Calculated properties

HSE06 at r2SCAN's lattice predicts that the V_O–H_i pair in rhombohedral perovskite lanthanum aluminium oxide (charge +1, C2 symmetry, local vibrational mode: the 2nd highest of 3) (remark: the H fills the vacancy) has an ω_harm (80-site cell, 1 k-point) of 1040 1/cm.